First-principles data

With r²SCAN, we obtain for Mg3Pt12Bi (P4/mmm) a hyperbolic window width of 0.00 eV and an interband ε$_{2}$ averaged over 800–2500 nm of 40.

Calculations on tetragonal Fe$_{3}$Ni$_{2}$ (P4/mmm) with r²SCAN yield a hyperbolic window width of 0.00 eV and an interband ε$_{2}$ averaged over 800–2500 nm of 17.

With r²SCAN, we obtain for tetragonal BaCaZn$_{2}$ (P4/mmm) a hyperbolic window width of 0.00 eV and an interband ε$_{2}$ averaged over 800–2500 nm of 34.

Calculations on orthorhombic Ni$_{4}$ScSi (Cmmm) with r²SCAN yield a hyperbolic window width of 0.00 eV and an interband ε$_{2}$ averaged over 800–2500 nm of 45.

Calculations on tetragonal BiInO$_{6}$Ta (P4$_{2}$nm) with r²SCAN yield a hyperbolic window width of 0.48 eV and an interband ε$_{2}$ averaged over 800–2500 nm of 0.61.

Calculations on LaCo2Zn (R-3m) with r²SCAN yield a hyperbolic window width of 0.00 eV and an interband ε$_{2}$ averaged over 800–2500 nm of 36.

Calculations on tetragonal Bi$_{2}$NiSr (P4/nmm) with r2SCAN+rVV10 yield a hyperbolic window width of 0.05 eV and an interband ε$_{2}$ averaged over 800–2500 nm of 19.

With r²SCAN, we obtain for rhombohedral Hg$_{2}$InLi$_{8}$ (R$\bar{3}$m) a hyperbolic window width of 0.00 eV and an interband ε$_{2}$ averaged over 800–2500 nm of 28.

Calculations on Pt2As (C2/m) with r²SCAN yield a hyperbolic window width of 0.00 eV and an interband ε$_{2}$ averaged over 800–2500 nm of 43.

With r²SCAN, we obtain for TiMnGe (P-62m) a hyperbolic window width of 0.00 eV and an interband ε$_{2}$ averaged over 800–2500 nm of 28.

Calculations on Pd6PtZn (P4/mmm) with r²SCAN yield a hyperbolic window width of 0.00 eV and an interband ε$_{2}$ averaged over 800–2500 nm of 54.

Calculations on rhombohedral La$_{2}$Rh$_{3}$Sn (R$\bar{3}$m) with r²SCAN yield a hyperbolic window width of 0.00 eV and an interband ε$_{2}$ averaged over 800–2500 nm of 35.

Calculations on orthorhombic AlIn$_{5}$Y$_{6}$ (Cmmm) with r²SCAN yield a hyperbolic window width of 0.00 eV and an interband ε$_{2}$ averaged over 800–2500 nm of 29.

With r2SCAN+rVV10, we obtain for tetragonal BaBiRhSb (P4/nmm) a hyperbolic window width of 0.46 eV and an interband ε$_{2}$ averaged over 800–2500 nm of 14.

Calculations on hexagonal BaIn$_{9}$Rh$_{2}$ (P6/mmm) with r²SCAN yield a hyperbolic window width of 0.00 eV and an interband ε$_{2}$ averaged over 800–2500 nm of 42.

Calculations on tetragonal Co$_{4}$La (I4/mmm) with r²SCAN yield a hyperbolic window width of 0.00 eV and an interband ε$_{2}$ averaged over 800–2500 nm of 53.

Calculations on tetragonal AgBaCaSr$_{2}$ (P4/mmm) with r²SCAN yield a hyperbolic window width of 0.00 eV and an interband ε$_{2}$ averaged over 800–2500 nm of 26.

With r²SCAN, we obtain for tetragonal AlZnZr$_{2}$ (I4/mmm) a hyperbolic window width of 0.00 eV and an interband ε$_{2}$ averaged over 800–2500 nm of 34.

Calculations on Sc2ZrN (Immm) with r²SCAN yield a hyperbolic window width of 0.00 eV and an interband ε$_{2}$ averaged over 800–2500 nm of 22.

Calculations on SrPdGa2Ge (Cmcm) with r²SCAN yield a hyperbolic window width of 0.00 eV and an interband ε$_{2}$ averaged over 800–2500 nm of 31.

With r²SCAN, we obtain for orthorhombic AuCuZn$_{3}$ (Cmcm) a hyperbolic window width of 0.00 eV and an interband ε$_{2}$ averaged over 800–2500 nm of 34.

Calculations on orthorhombic AgGa$_{6}$In (Pmm2) with r²SCAN yield a hyperbolic window width of 0.00 eV and an interband ε$_{2}$ averaged over 800–2500 nm of 71.

Calculations on tetragonal CoNi$_{3}$ (I4/mmm) with r²SCAN yield a hyperbolic window width of 0.00 eV and an interband ε$_{2}$ averaged over 800–2500 nm of 38.

With r²SCAN, we obtain for Ca2CuAu3Al4 (P-4m2) a hyperbolic window width of 0.00 eV and an interband ε$_{2}$ averaged over 800–2500 nm of 47.

With r²SCAN, we obtain for Ca2PdPt3Al4 (P-4m2) a hyperbolic window width of 0.00 eV and an interband ε$_{2}$ averaged over 800–2500 nm of 50.

Calculations on ErCuSn (P63/mmc) with r²SCAN yield a hyperbolic window width of 0.20 eV and an interband ε$_{2}$ averaged over 800–2500 nm of 30.

Calculations on monoclinic Ag$_{2}$Mg$_{3}$Zn$_{4}$ (C2/m) with r²SCAN yield a hyperbolic window width of 0.00 eV and an interband ε$_{2}$ averaged over 800–2500 nm of 52.

Calculations on tetragonal In$_{5}$Sr$_{2}$Zn$_{3}$ (P$\bar{4}$m2) with r²SCAN yield a hyperbolic window width of 0.00 eV and an interband ε$_{2}$ averaged over 800–2500 nm of 25.

Calculations on tetragonal CuLa$_{2}$Pt$_{3}$Zn$_{4}$ (P$\bar{4}$m2) with r²SCAN yield a hyperbolic window width of 0.00 eV and an interband ε$_{2}$ averaged over 800–2500 nm of 43.

Calculations on monoclinic Al$_{3}$Ir$_{2}$La (C2/m) with r²SCAN yield a hyperbolic window width of 0.00 eV and an interband ε$_{2}$ averaged over 800–2500 nm of 47.

With r²SCAN, we obtain for Ta4Nb4Rh (I4/mmm) a hyperbolic window width of 0.00 eV and an interband ε$_{2}$ averaged over 800–2500 nm of 54.

Calculations on BaCaMg2In4 (R-3m) with r²SCAN yield a hyperbolic window width of 0.00 eV and an interband ε$_{2}$ averaged over 800–2500 nm of 43.